{"formula": "SiO₂(101) (α-cristobalite, 4.9 Si-H/nm²)", "case": "aniline adsorbed, 1.63 nm² cell, gas at 10 Pa", "xc": "transition-state theory on ωB97M-V//r2SCAN+rVV10", "remark": "not checked against measurements", "log10 of the equilibrium fractional coverage by the intact molecule, ignoring reactions (250 °C)": -8.4}